Computed values

crystal & space group & case & method & remark & result \\
\hline
anatase titania & I4$_{1}$/amd & vanadium substituting for Ti, charge +2, spin 1/2, about C1 symmetry, nucleus: O with 1 V at 1.79 Å and 2 Ti at 2.08 to 2.10 Å, 2.62 Å from the atom with the most spin & PBEsol on HSE06 geometries & a lower, rearranged state exists & a$_{iso}$(¹⁷O) -6.74 MHz; ¹⁷O anisotropic hfi parameter (A∥ − a)/2 -11.5 MHz; nuclear quadrupole coupling constant of ¹⁷O -1.66 MHz; Voronoi spin population of the atom 0.074 electrons \\
AlEt3 adsorbed on GaN(0001), with OH on three in four of the top Ga atoms and H2O on the rest & - & coverage 0.95 per nm², reacted: split into AlC4H11O (with OH from the surface, on O) and C2H5 (on Ga), 1 Al-C bond opened & RPBE-D3//r²SCAN+rVV10 & not checked against measurements; the slab has an unscreened polarization field; counts from the monomer, though the vapour can be largely dimers; the surface is metastable, as it has a lower form; other products may be lower & adsorption energy of the reacted state relative to the gas-phase molecule (negative if exothermic) -1.53 eV \\